* Sr2IrSnN in P4/mmm, #123: r2SCAN meta-GGA zz component of the Sr electric-field-gradient tensor in its principal axis system -4.25 ×10²¹ V/m², strontium electric field gradient (EFG) asymmetry parameter 0.00, magnitude of the Sr quadrupole coupling constant 31.3 MHz, highest Sr NQR frequency 5.22 MHz, zz component of the Sn electric-field-gradient tensor in its principal axis system 12.9 ×10²¹ V/m², tin electric field gradient (EFG) asymmetry parameter 0.00
* LaCuMg2S4 in Cmcm: r2SCAN meta-GGA zz component of the La electric-field-gradient tensor in its principal axis system -8.39 ×10²¹ V/m², lanthanum electric field gradient (EFG) asymmetry parameter 0.57, magnitude of the La quadrupole coupling constant 41.8 MHz, highest La NQR frequency 8.65 MHz, zz component of the Cu electric-field-gradient tensor in its principal axis system 1.09 ×10²¹ V/m², copper electric field gradient (EFG) asymmetry parameter 0.63